PET-OMat-S (machine-learned potential) run on TiMoAlC (P-3m1), +3% biaxial strain in the (0001) plane finished: volume = 14 Å³/atom